{"compound": "LiGe2N3", "space_group": "Cc", "method": "a fit to the RPA's screening (on r2SCAN's bands)", "range-separation parameter μ [Å⁻¹]": 1.39}
{"compound": "K4BaP2", "space_group": "R-3m", "method": "r2SCAN+rVV10", "cell volume per atom [Å^3/atom]": 32.5}